First-principles data

Formula, Space group, System, Functional, Remark, Result
FeNb4Ta, "C2/m, no. 12", -, HSE12s, doubtful, enthalpy of mixing ΔH_mix from the C2/m end members Ta5Fe and Nb5Fe 10.20 meV/atom
Ba3O9W2, "R-3c, no. 167", "Gd at the Ba position, 1 in 6", r²SCAN0, -, theoretical largest gap near E_F 3.867 eV; theoretical gap between the highest occupied and lowest unoccupied levels 2.043 eV; net μ_spin per cell 6 μ_B; max. atomic spin moment m_s 6.971 μ_B